Calculated properties

The recoil ejection of SiF2(NH2)(NH3) from the surface of rearranged form of amorphous Si3N4 with NH2 and NH, then modified (added HF: 6.9 per nm²) (kick along the outward normal to the group fragment of 1 Si, 2 F, 2 N and 5 H as a whole, which has 1 Si-N bond to the surface and whose Si lies 1.24 Å below the highest atom, 1.16 nm² cell at 0 K, one trajectory after a recoil of 7.98 eV, the departing fragment being the kicked atoms with any ligands that hung on them, less any that have broken away) was studied in r2SCAN molecular dynamics (remark: may be off, as the trajectory didn't conserve energy well; a learned potential made the glass), where its fragment rise at 379.7 fs equals 3.50 angstrom.
Within r2SCAN molecular dynamics, the recoil ejection of HfF from the surface of hydroxylated monoclinic HfO2(001), with 7.6 bridging OH per nm², then modified (added HF: 0.9 per nm²) (single trajectory, 18.02 eV kick to the whole HfF group along the outward normal (6 Hf-O surface bonds, Hf 1.90 Å below the topmost atom), 1.06 nm² cell at 0 K, fragment taken as the kicked atoms with the ligands they carried, less any lost on the way) (remark: may be off, as the trajectory didn't conserve energy well) is found to have a fragment rise at 276.21 fs of 6.52 angstrom.
The recoil ejection of WO from the surface of pristine W(110) after an uptake of 1.2 O atoms nm⁻² (single trajectory, E<sub>recoil</sub> = 11.56 eV, whole-group kick of WO (shared ligands counted) outward along the normal, 10 W-W + 2 O-W anchoring bonds, W depth 1.16 Å below the highest atom, 0.85 nm² cell at 0 K, departing fragment = kicked atoms + attached ligands − anything broken off) was studied in r2SCAN molecular dynamics, where its fragment rise at 16.13 fs equals 0.52 angstrom, its fragment rise at 33.46 fs equals 1.03 angstrom, its fragment rise at 54.46 fs equals 1.55 angstrom, its fragment rise at 78.46 fs equals 2.05 angstrom, its fragment rise at 105.46 fs equals 2.55 angstrom and its fragment rise at 138.46 fs equals 3.00 angstrom.
The recoil ejection of MgF4 from the surface of MgO(100) slab, bare before O was replaced by 2 F at 8.5 per nm² (kick along the outward normal to the group MgF4 as a whole with ligands that it shared with its neighbours, which has 1 Mg-O and 6 F-Mg bonds to the surface and whose Mg is outermost, 1.41 nm² cell at 0 K, one trajectory after a recoil of 11.25 eV, the departing fragment being the kicked atoms with any ligands that hung on them, less any that have broken away) was studied in r2SCAN molecular dynamics, where its fragment rise at 191.76 fs equals 3.50 angstrom.
The recoil ejection of ZnF from the surface of a-InGaZnO<sub>4</sub> with each replaced O exchanged for 2 F, 3.4 per nm², starting from the bare surface (kick along the outward normal to the group ZnF as a whole with ligands that it shared with its neighbours, which has 2 Zn-O, 2 Zn-F and 1 F-Ga bonds to the surface and whose Zn lies 1.20 Å below the highest atom, 1.16 nm² cell at 0 K, one trajectory after a recoil of 7.585 eV, the departing fragment being the kicked atoms with any ligands that hung on them, less any that have broken away) was studied in r2SCAN molecular dynamics (remark: may be off, as the trajectory didn't conserve energy well; a learned potential made the glass), where its fragment rise at 14.04 fs equals 0.56 angstrom, its fragment rise at 28.33 fs equals 1.05 angstrom, its fragment rise at 44.14 fs equals 1.52 angstrom, its fragment rise at 64.76 fs equals 2.04 angstrom, its fragment rise at 88.76 fs equals 2.56 angstrom and its fragment rise at 115.76 fs equals 3.05 angstrom.
Within r2SCAN molecular dynamics, the recoil ejection of AlCl from the surface of α-Al<sub>2</sub>O<sub>3</sub> (0001) surface after substituting 2 Cl for O at 2.9 per square nanometre, starting from the bare surface (kick along the outward normal to the group fragment of 1 Al and 1 Cl as a whole, which has 2 Al-O and 2 Al-Cl bonds to the surface and whose Al lies 1.64 Å below the highest atom, 1.37 nm² cell at 0 K, one trajectory after a recoil of 9.496 eV, the departing fragment being the kicked atoms with any ligands that hung on them, less any that have broken away) (remark: may be off, as the trajectory didn't conserve energy well) is found to have a fragment rise at 104.2 fs of 3.53 angstrom, a fragment rise at 127.23 fs of 4.06 angstrom and a fragment rise at 149.17 fs of 4.53 angstrom.